Computed values

| Formula | System | Theory | Remark | Shortest S(adsorbate)-Mo(surface) bond length [Å] | Largest S-H bond length change upon adsorption [Å] | Largest S-C bond length change upon adsorption [Å] |
|---|---|---|---|---|---|---|
| ethanethiol adsorbed on clean Mo(110) | coverage 0.89 per nm², intact | r²SCAN+rVV10 | at best metastable, as a reacted form is lower in r2SCAN+rVV10 | 2.43 | 0.020 | 0.019 |